tungsten(IV) selenide, 2D form; r²SCAN; EA 3.68 eV
orthorhombic ordered Sc$_{0.5}$In$_{0.5}$N in Pmn2$_1$, +2.4% uniaxial strain along [001]; WC; reciprocal of the direction-averaged inverse hole effective mass 1.027 m_e
HfTi3O8 in C222, -1% biaxial strain in the (001) plane; GGA-PBEsol; V/N 11.9 A^3/atom
HfZrTi2O8 in C222; GGA-PBEsol; calculated direct band gap 2.299 eV
cubic cerium hexaboride in Pm$\bar{3}$m, -0.5% uniaxial strain along [111]; LDA (remark: doubtful); density of electronic states g(E) within roughly 0.2 eV on either side of the Fermi level 0.762 states/eV per atom; spin polarization near the Fermi level 60.65 %
tetragonal HfO$_6$Sr$_2$Ta in P4/mmm; GGA-PBE; formation energy per atom -3.05 eV per atom
orthorhombic Ge$_2$InNbO$_6$ in Amm2; AM05; reciprocal of the direction-averaged inverse hole effective mass 0.985 m_e
tetragonal ordered Zr$_{0.5}$Ti$_{0.5}$CoBi in P$\bar{4}$m2, on the lattice of ZrTiCo2Sb2; r²SCAN; avg. NN distance r$_{NN}$ 2.576 Å; average nearest-neighbor distance at the 4-coordinate Bi site 2.584 Å
rhombohedral ordered Si$_{0.75}$Ge$_{0.25}$O$_2$ in R$\bar{3}$, +1.5% biaxial strain in the (0001) plane; GGA-PBEsol; reciprocal of the direction-averaged inverse hole effective mass 1.432 m_e; strain-induced change in total energy 5.051 meV atom⁻¹; mean in-plane stress σ$_∥$ (positive = tensile) 7.087 GPa
monoclinic ordered Ga$_{0.75}$Al$_{0.25}$P$_{0.75}$As$_{0.25}$ in Cm, +3% biaxial strain in the (001) plane; PBE+D3(BJ); electron effective mass 0.09 m_e
rhombohedral CdGa$_2$O$_6$Zn$_2$ in R3m; GGA-PBEsol (remark: doubtful: the gap is so narrow that the bands may be inverted); electron effective mass 0.13 m_e
orthorhombic Ba$_2$BiO$_6$Ta in Pmm2, +4.5% biaxial strain in the (100) plane; PET-OMAD-S (machine-learned potential); strain-induced change in total energy 21.29 meV atom⁻¹; mean in-plane stress σ$_∥$ (positive = tensile) 4.266 GPa